TmCuW$_{2}$O$_{8}$ (P2/c, #13) by HSE06, on the structure from r2SCAN, of the electrons alone, at long wavelengths → refractive index from the HSE06 hybrid functional 2.262, birefringence Δn calculated with HSE06 0.276